Q: What does DFT (r2SCAN) give for a V_O + NH complex near the a-SiO2/a-InGaZnO4 interface (depth in a-InGaZnO4 = 3.3 Å, relative to interface 1) (remark: one site in one model; a metastable level in HSE06; the glass itself may hold the carrier; the passivant doesn't stay bonded at the defect; includes a wider rearrangement of the stack; an unsure charge correction; its depth differs with its charge; the same calculation in HSE06 missed its lab check)?
A: The transition level above valence band of amorphous InGaZnO4 (+6/+5) is 0.28 eV, the transition level above valence band of amorphous InGaZnO4 (+5/+4) is 0.26 eV and the transition level above valence band of amorphous InGaZnO4 (+4/+3) is 0.96 eV.